DFT results

Task: estimate the DFT-HSE06 result for the Bi adatom defect in free-standing monolayer InSe (remark: such sites, shapes and spins missed their lab check).
Answer: height of the Bi atom above the sheet's outer atomic plane (charge +1) 2.43 Å, Bader charge of the Bi atom (charge +1) 0.53 e, net spin moment (charge 0) 3 μB, distance from the Bi atom to its nearest neighbour, Se (charge -1) 2.79 Å, height of the Bi atom above the sheet's outer atomic plane (charge -1) 2.61 Å and Bader charge of the Bi atom (charge -1) 0.22 e

Task: estimate the DFT-HSE06 result for an adatom of Bi on free-standing monolayer 2H-WS2 (remark: such sites, shapes and spins missed their lab check).
Answer: height of the Bi atom above the sheet's outer atomic plane (charge 0) 3.57 Å and Bader charge of the Bi atom (charge 0) 0.05 e

Task: estimate the DFT-HSE06 result for adsorbed Bi atom (Bi_ad) on free-standing monolayer 1T-SnS2 (remark: such sites, shapes and spins missed their lab check).
Answer: height of the Bi atom above the sheet's outer atomic plane (charge +1) 0.84 Å, Bader charge of the Bi atom (charge +1) 1.06 e, net spin moment (charge -1) 0.0 μB, distance from the Bi atom to its nearest neighbour, S (charge -1) 2.53 Å, height of the Bi atom above the sheet's outer atomic plane (charge -1) 0.89 Å and Bader charge of the Bi atom (charge -1) 1.00 e